Calculated properties

crystal; space group; case; functional; remark; result
MgLa2Cu3Zn4; P-4m2; neutral copper-on-zinc antisite (site 1 of 3), 40-atom simulation cell, with respect to the elemental phases; r2SCAN+SOC; doubtful: it includes the strain energy of another functional's geometry; E_f 0.39 eV
Cs4BeAs2; R-3m; -; PET-OMAD-S (machine-learned potential); -; mean atomic volume 41.1 Å³ per atom
silver tetrabromomercurate; I-4; -; PBEsol; -; "stiffness matrix element C33 13.99 GPa; stiffness matrix element C44 5.73 GPa; highest Gamma-point phonon wavenumber of the calculated cell 157.2 1/cm; Voigt-Reuss-Hill Poisson ratio ν_VRH 0.352; polycrystalline P-wave velocity 1.763 km/s; isotropic aggregate VS 0.844 km/s"
LiZrAu4; F-43m; -; PBEsol; -; mean atomic volume 18.7 Å³ per atom
Pd9NiIn2; P4/mmm; Fe substituting for Pd (site 3 of 4), 1 in 18; HISS; doubtful: the cells may be in different spin or electronic states, so their differences needn't come from the stated change; "density of states within about 0.4 eV of the Fermi energy 0.368 states/eV per atom; near-EF spin polarization -16.00 %; total spin moment per cell 7.69 μ_B"
bismuth sulfobromide; P21/m; 2D slab, 2-layer; LDA; -; electron affinity χ 5.58 eV
ZrNi2; Fd-3m; -; r2SCAN; -; heat of formation -0.39 eV per atom
Ba2UMnO6; Fm-3m; -; optB88-vdW+U; -; magnetic moment per atom 0.50 μB per atom
Pt5Se7Te3; P1; P substituting for Te (site 3 of 3), 1 in 6; r2SCAN+D3(BJ); -; density of states within about 0.4 eV of the Fermi energy 0.225 states/eV per atom
Ru6Pt; R-3m; (11-20) face, 4.0 Å thin film; r2SCAN-L; -; work function 4.49 eV
V4In2CN; P-3m1; -; PBEsol; -; mean atomic volume 12.9 Å³ per atom
Sc10SbAs7Se2; Pm; -; LDA; doubtful: it includes the strain energy of another functional's geometry; heat of formation -1.51 eV per atom
Ag3CuCo2Sn2; R-3m; zinc incorporated on the copper sublattice, substituted fraction x = 1/4; HSE06; -; density of states within about 0.4 eV of the Fermi energy 0.232 states/eV per atom
CaCu4Zn2; -; (101)-oriented film, approximately 8 Å thick, indexed in the ordered unit cell, with Ag on the outermost Cu sites; HSE06; -; density of states within about 0.2 eV of the Fermi energy 0.384 states/eV per atom
HfZn3Al3; R-3m; -; r2SCAN; -; "theoretical density 6.046 g cm⁻³; mean nearest-neighbour (NN) spacing 2.785 Å; lattice constant a 5.571 Å; unit-cell edge length c 13.97 Å; average nearest-neighbor distance around Al (CN = 10) 2.803 Å"
ScTi3Co8; R3m; -; r2SCAN; doubtful: a missing or small moment may come from starting with too little spin, or none; heat of formation -0.14 eV per atom